Calculated properties

## Sc₂As₂STe₅ (space group R3m)
r2SCAN+rVV10 results
remark: doubtful
mean electron mass: 0.99 m_e

## MgNi2Al (space group P4/mmm), +0.75% uniaxial strain along [110]
WC results
density of states within about 0.2 eV of the Fermi level: 0.536 states/eV per atom
mean Fermi velocity: 4.927 10⁵ m/s

## MgHf₃P₄ (space group Pm3̄m)
HSE06 results
remark: without LO-TO splitting
top optical phonon: 343 cm-1

## MgHg₂ZnS₄ (space group I4̄2m)
LDA results
calculated band gap: 0.68 eV